Simulation summary

bare (100) face of TiN, reaction Mo(CO)6 → Mo(CO)5* + CO* at a full inhibitor layer of acetic acid (bound by AcOH → C2H3O2* + ½ H2; 5.6 per nm²), less one molecule per cell,, 1.78 nm² cell, gas at 10 Pa by transition-state theory on optB88-vdW//r2SCAN+rVV10 (remark: not checked against measurements; a higher saddle may lie on the way; the product can fall back, so it assumes a further step that takes 1 s; with estimated vibrations) → log10 of the net rate per site in s⁻¹, ignoring competing reactions (150 °C) -9.5, log10 of the net rate per site in s⁻¹, ignoring competing reactions (250 °C) -10.7, log10 of the net rate per site in s⁻¹, ignoring competing reactions (350 °C) -11.5
β-Si3N4(0001) with 6.0 OH and 6.0 NH per nm², reaction N-H* + Ru(C6H6)(chd) → N-Ru(chd)(C6H6·H)* (Ru(C6H6)(chd) = (benzene)(1,3-cyclohexadiene)ruthenium), 1.50 nm² cell, gas at 10 Pa by transition-state theory on HSE06-D3(BJ)//r2SCAN+rVV10 (remark: r2SCAN+rVV10 missed its lab check on sticking probabilities; a lower path may exist; a structure isn't fully relaxed; other bonds change too; the path runs on past a lower product; the product can fall back, so it assumes a further step that takes 1 s; the saddle may be that of another motion; the slab has a lower form; with estimated vibrations) → log10 of the net rate per site in s⁻¹, ignoring competing reactions (150 °C) -44.4, log10 of the net rate per site in s⁻¹, ignoring competing reactions (250 °C) -38.8, log10 of the net rate per site in s⁻¹, ignoring competing reactions (350 °C) -35.0, log10 of the net rate per site in s⁻¹, ignoring competing reactions (450 °C) -32.2
Ge(100) (2×1) reconstructed surface with every dimer atom capped by one H, reaction Ru(EtCp)2 → Ru(EtCp)* + EtCp* (with further changes of bonds; Ru(EtCp)2 = bis(ethylcyclopentadienyl)ruthenium), 1.28 nm² cell, gas at 10 Pa by transition-state theory on optB88-vdW//r2SCAN+rVV10 (remark: r2SCAN+rVV10 missed its lab check on sticking probabilities; a lower path may exist; other bonds change too; with estimated vibrations) → log10 of the net rate per site in s⁻¹, ignoring competing reactions (150 °C) -25.4, log10 of the net rate per site in s⁻¹, ignoring competing reactions (250 °C) -20.5, log10 of the net rate per site in s⁻¹, ignoring competing reactions (350 °C) -17.2, log10 of the net rate per site in s⁻¹, ignoring competing reactions (450 °C) -14.7
pristine Cu(111), reaction [C5H4N]* + Ru(PhEt)(Et-chd) → [C5H4N]Ru(PhEt)* + Et-chd (Ru(PhEt)(Et-chd) = (1-ethyl-1,4-cyclohexadiene)(ethylbenzene)ruthenium) at a full inhibitor layer of pyridine (bound by pyridine → C5H4N* + ½ H2; 4.7 per nm²), less one molecule per cell,, 1.48 nm² cell, gas at 10 Pa by transition-state theory on optB88-vdW//r2SCAN+rVV10 (remark: not checked against measurements; from a constrained structure, not a true saddle; with estimated vibrations) → log10 of the net rate per site in s⁻¹, ignoring competing reactions (150 °C) -19.3, log10 of the net rate per site in s⁻¹, ignoring competing reactions (250 °C) -15.5, log10 of the net rate per site in s⁻¹, ignoring competing reactions (350 °C) -12.9